Calculated properties

LaZnSbO (P4/nmm), (102) surface, ending in ZnO over Sb, from the bulk band edges
functional: r2SCAN meta-GGA
ionization energy: 3.7 eV

BiCuOSe (P4/nmm), (100) surface, ending in BiCuOSe over BiCuOSe, from the bulk band edges
functional: HSE06 hybrid DFT
ionization energy: 4.6 eV

Te-I, (10-11) surface plane, top layer Te, then Te and Te, from the bulk band edges
functional: HSE06 hybrid DFT
ionization energy: 5.2 eV
experiment: Te (P3121): ionisation energy 4.9 eV (sum of gap and electron affinity)

Hf7ZrO16 (P-1), (001) surface, ending in 2 O over 2 Hf, 2 O, 2 O and HfZr, from the bulk band edges
functional: r2SCAN meta-GGA
ionization energy: 6.9 eV